DFT results

| Crystal | Symmetry | System | Theory | Magnetic moment [μ_B/atom] |
|---|---|---|---|---|
| Mn1 Nb1 O6 V1 | P1 | at the lattice parameters of CuNbVO6 | BEEF-vdW | 0.56 |
| Ba1 Br6 Cs1 K1 Mn1 | P3m1 | - | B1WC | 0.50 |
| SrVZnF6 | P312 | - | TASK | 0.33 |
| Cr1 Na1 S4 Ti1 | Cm | - | PBEsol | 0.43 |
| La1 Mn2 Sb2 | P-3m1 | - | AM05+U | 0.00 |
| Br6 Cs2 K1 Mo1 | Fm-3m | at the lattice parameters of Cs2KMoCl6 | DD-r2SCANH | 0.30 |
| Er2 In2 S1 | R-3m | - | HSE06 | 0.85 |
| Ni7Ge | Fm-3m | - | HSE06 | 0.65 |
| IrPdO4 | Cmmm | +1.5% biaxial strain in the (001) plane | BLYP | 0.00 |
| Cl6 Co1 Cs2 | Fm-3m | - | WC | 0.11 |
| F1 O4 Ru1 Sr1 | C2/m | at the lattice parameters of CaRuO4F | AM05 | 0.15 |
| Co7 Ga1 | Fm-3m | - | MS-B86bl | 1.38 |